## Sc6Sb2P (space group P-62m), In-on-Sb substitution, with 8.33% indium
PBEsol results
average DOS within approximately ±0.4 eV of the Fermi level: 1.214 states/eV per atom

## CuAgCs2Br6 (space group I4/mmm), (100) face, film 3.7 angstroms in thickness
HSE06 results
valence band maximum below the vacuum level: 6.74 eV

## InAuNi2Sb (space group P3m1)
rVV10 results
average DOS within approximately ±0.2 eV of the Fermi level: 0.408 states/eV per atom

## Zn5Mg2S6Se (space group R3m), Cu-on-Zn substitution (site 5 of 5), 1 of 15 replaced
r²SCAN results
substitutional energy: 2.05 eV

## V3Ti3C5N (space group P4/mmm), neutral C monovacancy (site 1 of 3), simulation box of 48 atoms
r²SCAN results
remark: doubtful
mean outward displacement of first-shell atoms from the defect site: 0.087 Å
maximum host-atom displacement Δr_max: 0.152 Å

## NiMoB2 (space group P21/m)
optB88-vdW results
average DOS within approximately ±0.4 eV of the Fermi level: 0.315 states/eV per atom

## YbCu4Al8 (space group Immm), neutral Yb-on-Cu antisite, 26-atom cell, from the pure elements
PET-OMat-S (machine-learned potential) results
energy of formation: 2.35 eV

## ZnCd3SSe3 (space group Pm), Au-on-Cd substitution (site 1 of 3), 1 of 12 replaced
r²SCAN results
unit-cell edge length a: 6.922 Å
b-axis lattice constant: 4.116 Å
c-axis lattice parameter: 7.306 Å
average bond length at the dopant site (4 nearest neighbors): 2.579 Å
ΔV/V (per-atom volumes): -1.032 %